DFT results

Compound	Symmetry	System	Theory	Mean distance to the nearest neighbour [Å]	Distance between the film's outermost nuclei [Å]	Shortest distance between two atoms [Å]
Hf₂AgCu(110) slab	P4mm	d_slab = 11.7 Å	DFT-r2SCAN	2.744	9.572	2.627
HfZr₂CN₂(110) slab	I4/mmm	d_slab = 6.9 Å	DFT-r2SCAN	2.238	4.664	2.175